## MgZn2Te3 [P3m1]
MACE-MPA-0 (machine-learned potential) results
ΔH$_f$: -0.62 eV atom⁻¹

## MgPb$_2$S$_2$Se [Immm]
SCAN results
remark: doubtful: it includes the strain energy of another functional's geometry
ΔH$_f$: -0.85 eV atom⁻¹

## Re$_2$NiSn [Ama2]
PET-OMat-S (machine-learned potential) results
ΔH$_f$: 0.28 eV atom⁻¹

## KYHf$_2$Te$_6$ [Amm2]
WC results
remark: doubtful: it includes the strain energy of another functional's geometry
ΔH$_f$: -0.73 eV atom⁻¹